First-principles data

## Y0.625La0.375VO3 in P21/c, randomly mixed alloy
r2SCAN+U results
formation energy: -3.3 eV/atom

## Ga0.938Fe0.062As in F-43m, random alloy
DFT (r2SCAN) results
formation energy: -0.4 eV/atom

## trigonal V2Sr4O9 in P-3c1
DFT (r2SCAN) results
formation energy: -2.9 eV/atom

## MgV4O10·4H2O in P-1
r2SCAN+U results
formation energy: -1.9 eV/atom

## Ag0.75Cu2.25PSe4 in Pmn21, randomly mixed alloy
DFT (r2SCAN) results
formation energy: -0.2 eV/atom

## trigonal Mo3Ba6O14 in P3
r2SCAN+U results
formation energy: -2.7 eV/atom

## monoclinic PdNiBa4 in C2/c
r2SCAN+rVV10 results
formation energy: -0.1 eV/atom

## Mn2In2O7 in Fd-3m
r2SCAN+U results
formation energy: -1.9 eV/atom

## orthorhombic bismuth indate in Pnma
DFT (r2SCAN) results
formation energy: -1.5 eV/atom

## O1-nickel(IV) oxide
r2SCAN+U+rVV10 results
formation energy: -0.7 eV/atom

## Cr0.062Pb0.938S in Fm-3m, randomly mixed alloy
r2SCAN+rVV10 results
formation energy: -0.7 eV/atom

## C14 Al2Hf
DFT (r2SCAN) results
formation energy: -0.5 eV/atom

## CaZr0.625V0.375O3 in Pnma, randomly mixed alloy
r2SCAN+U results
formation energy: -3.4 eV/atom

## orthorhombic PtBaAs2 in Cmcm
DFT (r2SCAN) results
formation energy: -1.0 eV/atom

## Co21Ga1.5Cr0.5B6 in Fm-3m, randomly mixed alloy
DFT (r2SCAN) results
formation energy: -0.1 eV/atom

## rhombohedral platinum(IV) selenide in R-3m
r2SCAN+rVV10 results
formation energy: -0.4 eV/atom